Crystal & Symmetry & Theory & net spin moment [μ_B/atom] \\
\hline
H$_{2}$K$_{7}$La$_{5}$O$_{10}$ & C2/m & r²SCAN & 0.00 \\